Computed values

formula	symmetry	theory	result
Ti5NbRu4	P4/mmm, tetragonal	r²SCAN	NN Ti–Ru separation 2.64 Å; NN Ti–Nb separation 2.85 Å
Cs2Rb3Br3F2	I4/mmm	r2SCAN+rVV10	NN Rb–F separation 2.56 Å; NN Cs–F separation 2.80 Å; NN Rb–Br separation 3.30 Å
TlLuGeTe3	P2_1/m, monoclinic	r2SCAN+rVV10	NN Ge–Te separation 2.69 Å; NN Lu–Te separation 2.99 Å; NN Tl–Te separation 3.38 Å
K2Nb3Br9	C2/m, monoclinic	r2SCAN+rVV10	NN Nb–Br separation 2.59 Å; NN K–Br separation 3.15 Å